Compound & Case & Functional & Remark & Result \\
\hline
bare (0001)-oriented slab of hexagonal La$_2$O$_3$ & Cl atom (bonded to 2 La of the surface; accepting an H bond from O) of reacted HCl (split into Cl (on La) and H (on O)), surface coverage 0.83 nm⁻² & r2SCAN ΔSCF on r2SCAN+rVV10 geometries & not checked against measurements; other products may be lower & Cl 2p3/2 BE shift, initial-state part (reference: Cl bonded to H in gas-phase HCl) -2.30 eV \\
Mo(110)-(2×1)-O (θ = 1/2, 3-fold hollow sites) & Cl atom (bonded to Ta; Cl-Ta 2.30 Å) of intact adsorbed TaCl5, surface coverage 0.89 nm⁻² & r2SCAN ΔSCF on r2SCAN+rVV10 geometries & not checked against measurements; at best metastable, as a reacted form is lower & initial-state part of the Cl 2p3/2 shift (relative to Cl bonded to Ta in gaseous TaCl5, a mean over 5 such atoms, after adding the adsorbate-free surface's work function) -0.10 eV \\
clean Ge(100)-p(2×2) with buckled dimers & Cl atom (in Cl2P; bonded to P; one of 2 alike) of reacted PCl3 (split into Cl2P (on Ge) and Cl (on Ge)), surface coverage 0.78 nm⁻² & r2SCAN ΔSCF on r2SCAN+rVV10 geometries & not checked against measurements; other products may be lower & Cl 2p3/2 BE shift, initial-state part (reference: Cl bonded to P in gas-phase PCl$_3$) -0.13 eV \\